DFT results

Task: estimate the r2SCAN meta-GGA result for Sr3RhSn3 (Imm2).
Answer: ratio of the DOS at EF to the average DOS on the fuller side 0.982 and electronic density of states (DOS) averaged over the fuller side 0.62 per eV per atom